First-principles data

B hopping along Si²⁺-O-Si³⁺ at a Si(110)/SiO2 interface, model E (across 18: Si-O-Si 137°) with charge +1
functional: hybrid DFT (HSE06)
migration barrier Em: 1.02 eV